According to HSE06 ΔSCF on r2SCAN+rVV10 geometries, a surface Al atom (bonded to 3 O, and to F of the adsorbate; 2.8 Å below the adsorbate-free surface's top heavy atom) beside reacted XeF2 (split into Xe (with no bond to the surface) and 2 × F (on Al)) on a-Al2O3 with F coverage of 7.2 nm⁻² (adsorbed at an areal density of 0.90/nm²) (remark: its lab check passed, but had no case like this; one small patch, and a learned potential made the glass; the surface is metastable, as it has a lower form; its calibration, in a metal, may not carry over; other products may be lower) has a binding energy Eb of the aluminum 2p3/2 level with respect to the vacuum level of the surface without adsorbates (calibrated to one measured line) of 82.22 eV.